Relaxed structures from a DFT study of the aqueous cleavage of the Si-N bond of Si(NHSiH3)(OH)2-NHSiH3 (a cluster model of silicon nitride) by two HF; 3 further explicit waters, its parts already together

They can include metastable forms and fragments. Learned potentials proposed many of the starting structures.

The reactants' complex (2 F, 18 H, 2 N, 5 O and 3 Si atoms, singlet), relaxed in B3LYP-D4 in a continuum of water:
30
pbc="F F F"
O -1.668 0.679 -0.877
Si -1.121 0.312 0.597
O -1.8 -0.952 1.335
N -1.211 1.653 1.63
Si -0.999 3.338 1.251
N 0.652 -0.106 0.37
Si 1.73 0.003 1.834
F -0.356 0.345 -3.069
F 0.323 -1.836 -3.402
O 1.622 1.542 -1.701
O -1.462 -3.388 0.376
O 0.833 -2.641 -0.894
H -1.176 0.508 -1.729
H -1.702 -1.887 0.986
H -1.44 1.445 2.604
H -0.181 3.429 0.018
H -0.302 4.004 2.377
H -2.289 4.038 1.018
H 1.053 0.535 -0.369
H 2.922 -0.813 1.53
H 0.973 -0.535 2.979
H 2.064 1.428 2.003
H 0.942 1.208 -2.333
H 0.74 -1.062 -0.06
H 1.354 2.453 -1.502
H 0.009 -0.837 -3.264
H -0.601 -3.262 -0.094
H -1.282 -4.04 1.071
H 0.703 -2.434 -1.849
H 1.67 -3.126 -0.834

The products' complex (2 F, 18 H, 2 N, 5 O and 3 Si atoms, singlet), relaxed in B3LYP-D4 in a continuum of water:
30
pbc="F F F"
O -1.266 0.68 0.349
Si -0.213 1.868 0.715
O 0.951 1.442 1.756
N -1.058 3.236 1.245
Si -2.778 3.478 1.342
N -0.209 -1.038 -1.724
Si 1.152 -0.346 -2.728
F 0.509 2.184 -0.709
F 0.718 -2.511 0.268
O 2.442 -3.778 -1.316
O -1.2 -1.527 1.765
O 2.392 -0.708 1.189
H -1.322 -0.134 0.941
H -0.903 -1.544 -2.29
H -0.494 4.032 1.549
H -3.415 2.539 2.3
H -2.998 4.87 1.801
H -3.431 3.283 0.023
H 0.152 -1.712 -0.981
H 2.204 0.037 -1.775
H 1.569 -1.443 -3.621
H 0.591 0.796 -3.472
H -0.728 -0.318 -1.179
H 1.518 0.64 1.554
H 1.918 -4.102 -2.063
H 1.786 -3.346 -0.718
H -1.992 -2.083 1.703
H -0.5 -1.999 1.239
H 1.782 -1.423 0.864
H 2.823 -1.075 1.975

An intermediate (2 F, 18 H, 2 N, 5 O and 3 Si atoms, singlet), relaxed in B3LYP-D4 in a continuum of water:
30
pbc="F F F"
O 1.185 -0.543 1.403
Si 0.159 0.735 1.018
O 0.31 1.381 -0.533
N -1.083 1.237 2.102
Si -0.994 2.546 3.232
N -1.041 -0.597 0.185
Si -2.291 0.016 -0.967
F 1.239 1.899 1.672
F 0.287 -1.335 -3.912
O 2.424 -1.942 -0.61
O 1.688 -0.055 -2.435
O -0.048 -2.867 -1.52
H 2.053 -1.491 0.187
H 0.788 2.224 -0.561
H -1.972 0.74 2.11
H -0.724 3.854 2.583
H -2.324 2.627 3.893
H 0.029 2.348 4.29
H -1.487 -1.135 0.939
H -3.381 -0.986 -0.995
H -2.8 1.307 -0.469
H -1.668 0.136 -2.295
H 0.883 -2.743 -1.238
H -0.497 -1.316 -0.329
H 3.293 -2.286 -0.356
H 1.924 -0.276 1.971
H 0.878 -0.758 -3.293
H 1.139 0.486 -1.815
H 2.107 -0.732 -1.846
H -0.074 -2.47 -2.411

An intermediate (2 F, 18 H, 2 N, 5 O and 3 Si atoms, singlet), relaxed in B3LYP-D4 in a continuum of water:
30
pbc="F F F"
O -0.305 -1.26 -0.883
Si 0.891 -0.328 -0.198
O 0.727 -0.033 1.461
N -0.235 1.352 -0.372
Si 0.253 2.752 0.658
N 2.125 0.401 -1.155
Si 3.692 -0.263 -1.475
F -3.034 0.826 0.715
F 1.864 -1.7 0.082
O -1.699 -2.86 0.887
O -1.855 -0.546 2.24
O -2.746 -0.359 -1.74
H -1.134 -0.864 -1.244
H 1.283 -0.599 2.017
H -0.283 1.624 -1.362
H 1.72 2.761 0.801
H -0.437 2.616 1.954
H -0.195 3.983 -0.034
H -2.52 0.196 1.434
H 3.651 -1.548 -2.219
H 4.492 -0.482 -0.242
H 4.41 0.73 -2.317
H -1.209 1.124 -0.123
H 1.951 1.297 -1.606
H -1.12 -2.426 0.215
H -1.145 -3.538 1.303
H -0.909 -0.28 2.108
H -1.885 -1.468 1.854
H -3.046 0.033 -0.892
H -3.305 -1.141 -1.869
